La2MnVO6 in P21/c by r2SCAN+U => E above hull 0.0 meV atom⁻¹, crystal density 6.38 g/cc
Zn3Mo2O9 in P21/m by r2SCAN => E above hull 8 meV atom⁻¹, cohesive energy 4.87 eV per atom, crystal density 4.31 g/cc
orthorhombic Bi3 Fe1 O6 in Cmc21, orthorhombic by r2SCAN+U => E above hull 70 meV atom⁻¹, crystal density 8.38 g/cc, spin-orbit-corrected formation energy per atom -1.243 eV per atom
tetragonal Ba6 Fe25 S27 in P-4m2, tetragonal by r2SCAN => E above hull 34 meV atom⁻¹, cohesive energy 4.50 eV per atom, crystal density 4.58 g/cc